GGA-PBEsol gives a (001)-oriented surface of monoclinic BiS<sub>2</sub> (C2/m, monoclinic) (4.4 Å thick layer) an electron affinity of 4.1 eV.
HSE06@PBE predicts that a (010)-oriented surface of monoclinic GeSiO<sub>4</sub> (P2<sub>1</sub>/c, monoclinic) (6.6 Å thick layer) has a calculated band gap of 4.6 eV.
GGA-PBEsol gives a (100)-oriented surface of tetragonal Ru<sub>2</sub>ThGe<sub>2</sub> (I4/mmm, tetragonal) (6.4 Å thick layer) a calculated band gap of 0.0 eV.
MACE-MPA-0 (machine-learned potential) gives a (100)-oriented surface of MnP-type WP (Pnma, orthorhombic) (8.5 Å thick layer) a surface energy of 2.4 J/m².